| formula | space group | method | result |
|---|---|---|---|
| C2H2KN5O2 | P21/c | r2SCAN+rVV10 | b-axis hole effective mass 14 m_0 |
| RbUO₃Cl | P2₁/m | r2SCAN meta-GGA | b-axis hole effective mass 2.6 m_0; m_h* (∥ a) 6.0 m_0 |